hexagonal Hf5Si3 (space group P63/mcm, No. 193), Zn_{Si} defect, substituted fraction x = 1/12 | r2SCAN-L (remark: doubtful: it includes the strain energy of another functional's geometry) | substitution energy E_sub: 1.37 eV
cubic Li4Cl3Br (space group Pm-3m, No. 221), Hg_{Li} defect (next to 6 Cl), substituted fraction x = 1/16 | SCAN (remark: doubtful: it includes the strain energy of another functional's geometry) | substitution energy E_sub: 4.47 eV
triclinic Pt4S3Se3Te2 (space group P1, No. 1), Ga_{Pt} defect (next to 5 S and 1 Se), substituted fraction x = 1/8 | PBEsol (remark: doubtful: it includes the strain energy of another functional's geometry) | substitution energy E_sub: -0.59 eV
hexagonal AlGaSc (space group P-6m2, No. 187), Hf_{Sc} defect, substituted fraction x = 1/12 | HSE06 (remark: doubtful) | substitution energy E_sub: 0.52 eV
monoclinic NiCo2FeB4 (space group Pm, No. 6), Al_{Fe} defect, substituted fraction x = 1/4 | BEEF-vdW (remark: doubtful: it includes the strain energy of another functional's geometry) | substitution energy E_sub: 1.10 eV
orthorhombic PtYSi (space group Pnma, No. 62), Lu_{Y} defect, substituted fraction x = 1/8 | optB88-vdW (remark: doubtful: it includes the strain energy of another functional's geometry) | substitution energy E_sub: 0.16 eV
GaTa2C MAX phase, Ag_{Ta} defect, substituted fraction x = 1/16 | r2SCAN+rVV10 | substitution energy E_sub: 3.21 eV
γ-vanadium dihydride (space group Fm-3m, No. 225), Mo_{V} defect, substituted fraction x = 1/16 | PET-OMat-S (machine-learned potential) | substitution energy E_sub: 0.88 eV
orthorhombic AlAgRuMo5 (space group Pmm2, No. 25), Cd_{Al} defect, substituted fraction x = 1/4 | PET-MAD-S 1.6 (machine-learned potential) | substitution energy E_sub: 2.57 eV
chalcopyrite AgAlS2 (space group I-42d), Ti substituting for Al, 1 in 8 | PBEsol | substitution energy E_sub: 0.33 eV
tetragonal AlGa2InP4 (space group I-4, No. 82), Sn_{Al} defect, substituted fraction x = 1/5 | r2SCAN | substitution energy E_sub: 2.56 eV
cubic Zn3Zr3N (space group Fd-3m, No. 227), Ta_{Zr} defect, substituted fraction x = 1/12 | HSE06 | substitution energy E_sub: 0.74 eV